Calculations on Al3W on amorphous HfSiO4 with r2SCAN (remark: a learned potential made the glass) yield a work function of the separated electrode of 4.216 eV and an unrelaxed W_sep of 0.990 J m-2.
With r²SCAN+rVV10 with HSE06 band edges, we obtain for orthorhombic ScSi (010)/cubic Cs2PtCl6 (111) (remark: this method failed a lab check: a barrier's change between two metals on one substrate) an electron Schottky barrier of 1.71 eV and a hole Schottky barrier of 1.44 eV.
Calculations on substitutional P on the Si site at the TaSi2(10-10)/Si(001) interface (1.12×10¹⁴ atoms/cm²) with HSE06 (remark: the contact is strongly strained; the reference site may not be converged; an idealized interface; the same calculation in r2SCAN failed its lab check) yield an E(impurity at interface) − E(impurity in bulk Si) of -1.06 eV, a ΔE_seg (TaSi2 bulk → interface) of -0.53 eV and a site energy inside TaSi2 with respect to that inside Si of -0.53 eV.
Calculations on a β-Al0.5In0.25Ga1.25O3/β-Ga2O3 heterostructure (substrate: β-Al0.5In0.25Ga1.25O3(010)) with a dielectric-dependent hybrid + spin-orbit coupling (remark: this method failed a lab check: barrier for holes) yield a barrier height for holes going from β-Al0.5In0.25Ga1.25O3 to β-Ga2O3 of 0.092 eV.
With r²SCAN+rVV10, we obtain for W (110) (Im-3m) covered by tetragonal HfSiO4 (101) (remark: an idealized interface; this method failed its lab check) an inverse areal capacitance of the interface with ions free to relax of -0.3 m²/F and a ΔEOT (relaxed ions) of -0.1 angstrom.
With r²SCAN+rVV10, we obtain for tetragonal ZnGeAs2 (110) covered by cubic NiAl (110) (remark: this method failed a lab check: work of separation) an interfacial work of separation of 1.54 J m-2.
Calculations on P42/mnm RuO2(110) on R-3m SrSn2As2(0001) with r²SCAN+rVV10 yield an interfacial work of separation of 1.12 J m-2, a minimum atom–atom distance between film and substrate of 2.00 angstrom and an interfacial contact potential of 1.74 eV.
Calculations on MoSe2/MoxW1−xTe2 (x = 0.75) bilayer with r²SCAN+rVV10 with HSE06 band edges yield a barrier height for electrons going from Mo0.75W0.25Te2 to MoSe2 of -0.087 eV.